Cs2KScF6 (Fm-3m) was studied in a learned potential, at 300 K with vibrations, on a structure that the potential relaxed and DFT didn't, where its volume at 300 K with vibrations by a learned potential equals 19.48 Å³ per atom.